Simulation summary

- cubic YV₂Al₂₀ (Fd3̄m), (110) slab, terminated by a half layer of VAl over 2 Al: r2SCAN meta-GGA E_vac − EF 4.2 eV
- Zr2PbC (P63/mmc), (10-11) surface, ending in Zr over C: r2SCAN meta-GGA E_vac − EF 3.3 eV
- cubic Gd₂V₂O₇ (Fd3̄m), (331) slab, terminated by 2 O over O: r2SCAN meta-GGA E_vac − EF 3.5 eV
- orthorhombic TiPdSi (Pnma), (100) slab, terminated by Ti over Pd: r2SCAN meta-GGA E_vac − EF 3.0 eV
- tetragonal Mg₄InSn₅ (P4/mmm), (100) slab, terminated by Mg₄In over 5 Sn: r2SCAN meta-GGA E_vac − EF 3.6 eV
- monoclinic Nd₃Pt₇Sb₄ (C2/m), (001) slab, terminated by Pt over Sb: r2SCAN meta-GGA E_vac − EF 4.3 eV
- tetragonal InGaBi₂ (I4̄2d), (110) slab, terminated by Bi over InGa: r2SCAN+rVV10 E_vac − EF 4.2 eV
- monoclinic La₂Ni₂Al (C2/c), (001) slab, terminated by a half layer of Al over La: r2SCAN meta-GGA E_vac − EF 2.9 eV
- tetragonal AgIn₂AsSe₂ (I4̄m2), (101) slab, terminated by Ag over Se: r2SCAN+rVV10 E_vac − EF 4.7 eV
- orthorhombic Y₂Pd (Pnma), (100) slab, terminated by Y over Y and Pd: r2SCAN meta-GGA E_vac − EF 2.7 eV
- cubic Ca₃Ir₄Ge₄ (I4̄3m), (211) slab, terminated by Ca (out of CaIrGe) over Ge: r2SCAN meta-GGA E_vac − EF 3.0 eV
- hexagonal TmMn₂ (P6₃/mmc), (101̄1) slab, terminated by Mn over Mn and TmMn: r2SCAN meta-GGA E_vac − EF 3.5 eV